{"compound": "short-circuited NiAl(001)/AlN(0001)/NiAl(001) capacitor with a wurtzite film and Ni-terminated electrodes", "system": "monodomain ferroelectric 8 cation layers thick, CsCl-type NiAl constrained to its in-plane lattice, abrupt interfaces", "method": "RPBE on r2SCAN+rVV10 geometries", "remark": "not checked against measurements; the electrode is strained by up to 6.0%", "E_z in the film (+z along the out-of-plane polarization) [MV/cm]": -3.2}
{"compound": "4H-carborundum", "space_group": "P6₃mc, #186", "system": "P-vacancy pair (P_Si–V_C), 4H structure, charge state +1, at the carbon site coordinated by 4 Si at 1.88 to 1.90 Å and the silicon site coordinated by 4 C at 1.89 to 1.90 Å", "method": "r2SCAN meta-GGA", "remark": "the vacancy's electrons may be shared out unevenly", "C Bader charge (mean of 3 atoms, 2.4 Å from defect centre) [e]": -2.47, "Si Bader charge (mean of 3 atoms, 2.4 Å from defect centre) [e]": 2.16, "C Bader charge (mean of 6 atoms, 3.2 Å from defect centre) [e]": -2.68, "Si Bader charge (mean of 3 atoms, 3.2 Å from defect centre) [e]": 2.72}
{"compound": "Si-terminated NiSi₂(111) with one Si atom in the surface plane replaced by H", "system": "H sits at the side of the vacancy, whose formation is included", "method": "BEEF-vdW on rescaled rev-vdW-DF2 geometries", "remark": "the same calculation in rev-vdW-DF2 missed its lab check on pure metals; metastable, as the impurity lies lower away from the site", "substitution energy (H taken from gaseous ½ H2, Si returned to solid Si) [eV]": 0.96, "segregation energy E_seg with respect to the same type of site at a depth of 4.6 Å (negative if this site is favoured) [eV]": -0.21}
{"compound": "free-standing HfO₂ slab (parent phase: monoclinic P21/c, orientation: (110), cation layers: 8)", "system": "38 Å² surface cell, 1 HF added to each of the top and bottom faces", "method": "r2SCAN+rVV10", "remark": "not checked against measurements", "cation-plane spacing d(1–2), numbered from the outermost plane, mean of top and bottom [Å]": 1.385, "cation-plane spacing d(2–3), numbered from the outermost plane, mean of top and bottom [Å]": 2.173, "cation-plane spacing d(3–4), numbered from the outermost plane, mean of top and bottom [Å]": 1.473, "cation-plane spacing d(4–5), numbered from the outermost plane, mean of top and bottom [Å]": 2.129}
{"compound": "amorphous In-Ga-Zn-O (In:Ga:Zn = 5:1:3)", "system": "O atom (bonded to 3 In and 1 Zn at 2.02 to 2.40 Å), quenched sample no. 1, free of defects", "method": "r2SCAN with semicore states", "remark": "such values missed their lab check; a learned potential made the glass", "¹⁷O quadrupolar coupling constant C_Q [MHz]": 3.24}
{"compound": "amorphous InGaZnO₄ generated with a cooling rate of 3 K/ps", "system": "10 O atoms (those within 4 Å of the defect) at an O vacancy (charge +2; the missing O was bonded to 1 In, 1 Ga and 2 Zn; nearest metals Ga at 1.9 Å, In at 2.1 Å, Zn at 2.5 Å, Zn at 2.5 Å and In at 3.7 Å)", "method": "r2SCAN meta-GGA", "remark": "not checked against measurements; a learned potential made the glass; without the cell's charged background, about 0.2 eV higher per unit of positive charge", "average initial-state O 1s core-level binding energy shift relative to the same atoms in the defect-free structure [eV]": 0.23}
{"compound": "wurtzite ZnO", "space_group": "P6_3mc", "system": "substitutional K on the Zn site, ground-state configuration in each charge state", "method": "HSE06 hybrid DFT", "remark": "not checked against measurements", "(-/0) CTL above the VBM [eV]": 0.39, "rate of change with pressure of E_T − E_V for the (0/-1) level [meV/GPa]": -14, "pressure coefficient of the (0/-1) transition level relative to the conduction band, as depth below the CBM [meV/GPa]": 30}
{"compound": "dissociation of adsorbed SiHOH into SiOH* and H* on Si-terminated t-MoSi₂(112) (tetragonal)", "method": "harmonic transition-state theory on rev-vdW-DF2", "remark": "this method missed its lab check on barriers; the surface itself rearranges", "base-10 logarithm of the per-site reverse rate constant in s⁻¹ at 300 °C and unit coverages": 5.2}
{"compound": "AlMo₃", "space_group": "Pm-3n, #223", "system": "freestanding 0.46 nm thick membrane with (111) surface orientation, made, 7 atomic planes, top and bottom surfaces terminated by aluminum", "method": "RPBE on rescaled r2SCAN geometries", "remark": "this method missed its lab check on elements' work functions", "work function Φ [eV]": 3.88}
{"compound": "amorphous In-Ga-Zn-O (In:Ga:Zn = 2:2:1)", "system": "O atom (bonded to 3 In and 1 Zn; 3.14 Å from the defect) at interstitial H (charge -1; as a hydroxyl; nearest metals Zn at 2.4 Å, Ga at 2.5 Å, In at 2.5 Å, In at 3.0 Å and Ga at 3.2 Å)", "method": "HSE06 on r2SCAN geometries", "remark": "such values missed their lab check; a learned potential made the glass; it may ionize in a larger cell; metals trap two of the electrons, and in HSE06 such forms are almost never as stable as charge +1", "¹⁷O quadrupolar coupling constant C_Q [MHz]": 1.31}
{"compound": "pristine W(110)", "system": "HfCl4 adsorbed on a full inhibitor layer of 1,3-dimethylimidazol-2-ylidene (bound by IMe → C5H7N2* + ½ H2; 3.4 per nm²), less one molecule per cell,, in-plane cell area 1.48 nm², pressure of the gas 10 Pa", "method": "transition-state theory on r2SCAN+rVV10", "remark": "not checked against measurements; a better pose may have been missed; with estimated vibrations", "log10(equilibrium coverage) of the molecularly adsorbed species at 250 °C, as a fraction of sites and with reactions neglected": -7.1}
{"compound": "a free-standing (10-10) film of 6 cation layers cut from wurtzite (P63mc) AlN", "system": "3×2 cell, bare", "method": "r2SCAN+rVV10", "remark": "not checked against measurements; the k-mesh can miss a band edge", "bulk-referenced electron affinity (average of the two surfaces) [eV]": 1.34}
{"compound": "H-terminated Si(100)-(2×1) (one H per dimer atom)", "system": "surface Si atom (bonded to H and 2 Si, and to Cl of the adsorbate; level with the adsorbate-free surface's top heavy atom) beside reacted GeCl4 (split into Cl3Ge (on Si) and Cl (on Si)), areal coverage of 0.85 per square nanometer", "method": "r2SCAN ΔSCF on r2SCAN+rVV10 geometries", "remark": "its lab check passed, but had no case like this; other products may be lower", "E_B(Si 2p3/2) (adsorbate-free surface E_vac = 0, calibrated to one experimental line) [eV]": 105.00, "E_B(Si 2p3/2) − E_B(substrate Si 2p3/2) [eV]": 1.15, "initial-state contribution to the Si 2p3/2 core-level shift relative to the substrate peak [eV]": 0.67, "final-state contribution to the Si 2p3/2 core-level shift relative to the substrate peak [eV]": 0.48}
{"compound": "Mo(PhEt)2 adsorbed on Mo(110) precovered with 4.6 H per nm²", "system": "1.75 nm² cell, PhEt: ethylbenzene", "method": "optB88-vdW//rev-vdW-DF2", "remark": "the same calculation in rev-vdW-DF2 missed its lab check on clean surfaces", "ΔE_ads (negative for stable adsorption) [eV]": -1.87, "adsorption energy difference from the bare surface (positive if weaker) [eV]": 0.23}
{"compound": "Rh₂Si", "space_group": "Pnma, #62", "system": "(011) surface plane, outer planes as cut: Si2/Rh2/Rh2/Rh2 at depths of 0.0/0.1/1.1/1.4 Å, axes: 5.5 × 3.9 × 7.4 Å", "method": "optB88-vdW//rev-vdW-DF2", "remark": "not checked against measurements", "WF [eV]": 4.93}
{"compound": "CuAl2", "space_group": "I4/mcm", "system": "W on Al's site", "method": "RPBE + defect scattering theory", "remark": "not checked against measurements", "isotropic average of the dilute-limit defect resistivity per at.% [μΩ cm per at.%]": 16.1}
{"compound": "B19 PtMo", "system": "after r2SCAN structural relaxation, unit cell with b < a < c", "method": "r2SCAN meta-GGA", "ρ₀λ product along a (constant mean free path approximation) [×10⁻¹⁶ Ω m²]": 8.64, "b-axis ρ₀λ figure of merit in the constant-mean-free-path approximation [×10⁻¹⁶ Ω m²]": 7.43, "ρλ along the c axis at constant λ [×10⁻¹⁶ Ω m²]": 18.8, "ρλ (constant λ, from direction-averaged σ) [×10⁻¹⁶ Ω m²]": 9.88}
{"compound": "IrF4 adsorbed on Ir(111)", "method": "detailed balance with unit sticking on r2SCAN+rVV10//rev-vdW-DF2", "remark": "the same calculation in rev-vdW-DF2 missed its lab check on binding energies", "log10(k_des/s⁻¹) at 200 °C": -13.9, "log10(k_des/s⁻¹) at 300 °C": -8.6, "log10(k_des/s⁻¹) at 400 °C": -4.8}
{"compound": "beta-trisilicon tetranitride", "space_group": "P6₃/m, #176", "system": "Li at an interstitial site (Liᵢ), chemical potentials referenced to the elemental phases", "method": "r2SCAN with HSE06 band edges", "remark": "a lower state may be missing; not checked against measurements", "defect formation energy E^f for a mid-gap Fermi level [eV]": -0.12, "favored charge state for the Fermi level at the gap center [e]": 1}
{"compound": "In-substituted wurtzite GaN (33.3% cation-site substitution)", "system": "(0001)-oriented film at -1% epitaxial strain, biaxial, one Ga₃₂In₁₆N₄₈ special quasirandom structure, uniform switching through the hexagonal layered (h-BN-type) phase", "method": "r2SCAN+rVV10", "V/N_cation at the transition state [Å³]": 25.05, "c/a ratio at the transition state": 1.666, "computed band gap (at the transition state) [eV]": 1.65}
{"compound": "dissociation of surface-bound cyclo[CH(SiCl)CHCHCHCH] into cyclo[CH(Si)CHCHCHCH]* and Cl* on Mo₃Si(110) terminated by Si", "method": "rev-vdW-DF2", "remark": "this method missed its lab check", "E_TS − E_IS, with the adsorbed reactant as initial state [eV]": 0.62}
{"compound": "bare Ru(0001) surface", "system": "C atom (in C2H6Si; bonded to 3 H and Si) of the adsorbed product of the step SiMe3* → SiMe2* + Me* (earlier: SiMe3(NMe2) dissociates at its bond to NMe2), areal coverage of 0.99 per square nanometer", "method": "PBEsol ΔSCF on r2SCAN+rVV10 geometries", "remark": "not checked against measurements; the product may have lower forms", "C 1s core-electron binding energy shift (ΔCEBE) from C with 3 H and one Si as bonded neighbours in an isolated DMATMS molecule, adsorbate-free work function added [eV]": -0.64}
{"compound": "isolated neutral Kr–La diatomic system", "system": "collision: head-on, energy: CM frame, electronic state: lowest found", "method": "scalar-relativistic CCSD(T)", "remark": "not checked against measurements", "closest-approach distance at 1 eV [Å]": 2.627, "closest-approach distance at 10 eV [Å]": 1.957, "closest-approach distance at 30 eV [Å]": 1.626, "closest-approach distance at 100 eV [Å]": 1.272, "closest-approach distance at 300 eV [Å]": 0.963, "closest-approach distance at 1000 eV [Å]": 0.697}
{"compound": "bare Rh(111) surface", "system": "Hf atom (in C6H18HfN3; bonded to 3 N, and to 3 Rh of the surface) of the adsorbed product of the step Hf(NMe2)4 → Hf(NMe2)3* + NMe2*, areal coverage of 1.01 per square nanometer", "method": "r2SCAN ΔSCF on r2SCAN+rVV10 geometries", "remark": "its lab check passed, but had no case like this; its calibration, in a metal, may not carry over; the product may have lower forms; less sure for a transition metal in a compound", "Fermi-referenced Hf 4f7/2 XPS binding energy calibrated to a single measured peak [eV]": 14.98}
{"compound": "N_O in amorphous In-Ga-Zn-O (In:Ga:Zn = 2:1:1)", "system": "O site originally coordinated by two Zn (1.99, 2.02 Å) and two In (2.15, 2.17 Å), Fermi level at the CBM, relative to ½N₂ and ½O₂", "method": "HSE06 hybrid DFT", "remark": "a learned potential made the glass; not checked against measurements, and a related check on crystals missed; a single hole may be bound too weakly; one site in one model", "charged-state formation energy (q = 0) [eV]": 4.93}
{"compound": "[Y(HO₂)(H₂O)₆]²⁺ + HO₂⁻ = [Y(HO₂)₂(H₂O)₅]⁺ + H₂O (aqueous)", "system": "ligand, in any protonation state: peroxide", "method": "ωB97M-V/SMD//B3LYP-D4 with 12 explicit outer waters plus a DLPNO-CCSD(T) correction found without them", "remark": "the same calculation in ωB97M-V/SMD missed its lab check; the method's mean absolute error on like measurements is 2.3 log units", "binding constant expressed as log10 K at 25 °C": 5.6}
{"compound": "gas-phase dissociation Ti(C5Me5)(OMe)2 → Ti(OMe)2 + C5Me5", "method": "B2GP-PLYP-D3(BJ)//ωB97X-D3(BJ)", "remark": "not checked against measurements", "bond dissociation energy at 0 K [eV]": 4.03}
{"compound": "alpha-quartz SiO2", "space_group": "P3221", "system": "Pd on Si's site", "method": "r2SCAN with HSE06 band edges", "remark": "not converged with the cell's size; less sure for a partly filled d or f shell; a charge may not be stable; the carriers may be the host's own; the host's gap may be too narrow", "(+/2+) CTL above the VBM [eV]": 0.13, "(+/2+) CTL below the CBM [eV]": 7.67}
{"compound": "the fcc Ir(111) / 1 atomic plane of rock-salt TiN(001) / fcc Ir(111) junction", "system": "listed from the bottom up, matched at 16:11:16 surface cells, strained by up to 2.4%, each crystal's close-packed rows turned from the last one's by 4° then 4°, the two leads aligned", "method": "r2SCAN meta-GGA", "remark": "an idealized interface", "spacing between the last plane of the lower Ir and the terminal TiN plane [Å]": 2.41, "d_min(Ir-N) between the bottom Ir and the TiN [Å]": 2.08, "d_min(Ir-Ti) between the bottom Ir and the TiN [Å]": 2.56}
{"compound": "elemental tantalum (Ta)", "space_group": "Im-3m, #229", "system": "Cd at a substitutional site (Cd_Ta)", "method": "DFT (PBEsol)", "remark": "this method missed its lab check", "triply degenerate eigenvalue of the elastic dipole tensor (> 0 for dilatation of the crystal) [eV]": 2.0}
{"compound": "pyridine adsorbed on bare rutile TiO2(110)", "system": "coverage 0.87 per nm², intact", "method": "r2SCAN+rVV10", "shortest N-Ti bond length between adsorbate and surface [Å]": 2.27}
{"compound": "Nb5Pt3O", "space_group": "P63/mcm", "system": "r2SCAN structure", "method": "PBEsol + Boltzmann transport with a constant mean free path", "remark": "not checked against measurements", "three-axis average of the transverse orbital MR at a field-mean free path product of 100 T nm [%]": 4.9, "three-axis average of the transverse orbital MR at a field-mean free path product of 1000 T nm [%]": 96, "longitudinal orbital MR (three-axis average, field × mean free path = 100 T nm) [%]": 2.3, "longitudinal orbital MR (three-axis average, field × mean free path = 1000 T nm) [%]": 33}